Calculated properties

PBE predicts that Pb2 S6 Ti1 V1 (Pmm2) (remark: doubtful: it includes the strain energy of another functional's geometry) has a ΔHf of -0.67 eV atom⁻¹.
r2SCAN+rVV10 gives Ag1 Al1 Ru1 Ta1 (F-43m) (remark: doubtful: it includes the strain energy of another functional's geometry) a ΔHf of -0.10 eV atom⁻¹.